Computed values

Calculations on an O atom (bonded to 1 In, 1 Ga and 1 Zn; to 2 In, 1 Ga and 1 Zn without the defect; 2.99 Å from the defect) at interstitial H (charge -1; as a hydroxyl; nearest metals Ga at 2.3 Å, Ga at 2.5 Å, Zn at 2.8 Å, In at 2.9 Å and In at 3.0 Å) in InGaZnO₄ with an amorphous structure with r2SCAN meta-GGA (remark: such values missed their lab check; a learned potential made the glass; it may ionize in a larger cell; metals trap two of the electrons, and in HSE06 such forms are almost never as stable as charge +1; includes a lasting rearrangement of the glass) yield a quadrupole coupling C_Q of ¹⁷O of 4.82 MHz and a field-gradient asymmetry η of 0.27.

With HSE06 on r2SCAN geometries, we obtain for an O atom (bonded to 2 In, 1 Ga and 1 Zn; 3.94 Å from the defect) at interstitial H (charge -1; as a hydroxyl; nearest metals Zn at 2.4 Å, Zn at 2.4 Å, Ga at 3.1 Å, In at 3.4 Å and Ga at 3.4 Å) in amorphous In-Ga-Zn oxide (In:Ga:Zn = 1:1:4) (remark: such values missed their lab check; a learned potential made the glass; metals trap two of the electrons, and in HSE06 such forms are almost never as stable as charge +1; the sign means little, as η is near 1) a quadrupole coupling C_Q of ¹⁷O of 2.68 MHz.

Calculations on an O atom (bonded to 2 Ga and 1 Zn; to 3 Ga and 1 Zn without the defect; 2.08 Å from the defect) at an O vacancy (charge 0; the missing O was bonded to 2 Ga and 1 Zn; nearest metals Ga at 1.3 Å, Ga at 1.7 Å, Zn at 2.3 Å, Ga at 3.1 Å and Zn at 3.1 Å) in amorphous In-Ga-Zn-O (In:Ga:Zn = 1:3:6) with r2SCAN meta-GGA (remark: such values missed their lab check; a learned potential made the glass; the sign means little, as η is near 1) yield a quadrupole coupling C_Q of ¹⁷O of 2.84 MHz and a field-gradient asymmetry η of 0.92.

With HSE06 on r2SCAN geometries, we obtain for an O atom (bonded to 3 Ga; 2.80 Å from the defect) at an O vacancy (charge 0; the missing O was bonded to 3 Ga; nearest metals Ga at 1.5 Å, Ga at 1.7 Å, Ga at 2.2 Å, Ga at 3.3 Å and Ga at 3.5 Å) in Ga₂O₃ with an amorphous structure (remark: such values missed their lab check; a learned potential made the glass) a quadrupole coupling C_Q of ¹⁷O of 5.84 MHz.

With LAK on r2SCAN geometries, we obtain for an O atom (bonded to 2 In and 1 Zn; 3.91 Å from the defect) at interstitial H (charge -1; as H on metal; nearest metals In at 2.0 Å, In at 2.0 Å, Zn at 2.4 Å, Zn at 2.8 Å and In at 3.6 Å) in amorphous In-Ga-Zn-O (In:Ga:Zn = 5:1:3) (remark: such values missed their lab check; a learned potential made the glass; usually not the lowest form at this charge) a quadrupole coupling C_Q of ¹⁷O of 3.46 MHz.

Calculations on an O atom (bonded to 4 Zn at 1.95 to 2.04 Å) in amorphous Ga-Zn oxide (Ga:Zn = 1:5) (defect-free, quenched sample 2) with r2SCAN with semicore states (remark: such values missed their lab check; a learned potential made the glass) yield a quadrupole coupling C_Q of ¹⁷O of 2.75 MHz.

Calculations on an O atom (bonded to 3 In and 1 Zn at 2.12 to 2.29 Å) in amorphous In-Ga-Zn oxide (In:Ga:Zn = 3:1:2) (defect-free, quenched sample 6) with r2SCAN meta-GGA (remark: such values missed their lab check; a learned potential made the glass) yield a quadrupole coupling C_Q of ¹⁷O of 3.90 MHz and a field-gradient asymmetry η of 0.03.

With HSE06 on r2SCAN geometries, we obtain for an O atom (bonded to 2 In, 1 Ga and 1 Zn at 1.84 to 2.23 Å) in amorphous In-Ga-Zn-O (In:Ga:Zn = 4:2:3) (pristine, quenched model 6) (remark: such values missed their lab check; a learned potential made the glass) a quadrupole coupling C_Q of ¹⁷O of -3.44 MHz.

Calculations on an O atom (bonded to 2 In and 1 Zn at 1.90 to 2.15 Å) in amorphous In-Ga-Zn-O (In:Ga:Zn = 1:1:2) (pristine, quenched model 3) with HSE06 on r2SCAN geometries (remark: such values missed their lab check; a learned potential made the glass) yield a quadrupole coupling C_Q of ¹⁷O of 4.98 MHz.

With r2SCAN with semicore states, we obtain for an O atom (bonded to 4 In at 2.14 to 2.27 Å) in In₂O₃ with an amorphous structure (pristine, quenched model 2) (remark: such values missed their lab check; a learned potential made the glass) a quadrupole coupling C_Q of ¹⁷O of -2.20 MHz.

Calculations on an O atom (bonded to 3 Ga at 1.87 to 2.03 Å) in In-Ga-O in the amorphous phase (In:Ga at. ratio 1:5) (pristine, quenched model 1) with r2SCAN meta-GGA (remark: such values missed their lab check; a learned potential made the glass) yield a quadrupole coupling C_Q of ¹⁷O of 6.27 MHz and a field-gradient asymmetry η of 0.64.

Calculations on an O atom (neighbours In at 2.05 Å (which has 5 O), In at 2.09 Å (5 O), In at 2.17 Å (6 O); 2.53 Å from the defect) at an O vacancy holding one H (charge +1; as H on metal; the missing O was bonded to 4 In; nearest metals In at 2.1 Å, In at 2.2 Å, In at 2.2 Å, In at 2.4 Å and Zn at 3.5 Å) in In-Zn-O in the amorphous phase (In:Zn at. ratio 1:1) with HSE06 on r2SCAN geometries (remark: such values missed their lab check; a learned potential made the glass) yield a quadrupole coupling C_Q of ¹⁷O of -3.80 MHz and a field-gradient asymmetry η of 0.57.